crystal	symmetry	theory	remark	alloy formation enthalpy from the R3c parent compounds BiRuO3 and TiRuO3 [meV atom⁻¹]
TiBiRu2O6	No. 146	GGA-PBE	doubtful: the cell and its end members may not have kept one structure	82.63